Computed values

r2SCAN+rVV10 run on C13H14N4OS (space group P2_1) finished: mean Bader basin volume (C) = 9.4 Å³, mean Bader basin volume (H) = 6.2 Å³, mean Bader basin volume (O) = 17.3 Å³, mean Bader basin volume (N) = 13.2 Å³, mean Bader basin volume (S) = 26.0 Å³
r2SCAN+rVV10 run on SrPbGeS4 (space group P2_1/m) finished: mean Bader basin volume (Sr) = 18.8 Å³, mean Bader basin volume (Pb) = 24.3 Å³, mean Bader basin volume (Ge) = 12.1 Å³, mean Bader basin volume (S) = 29.3 Å³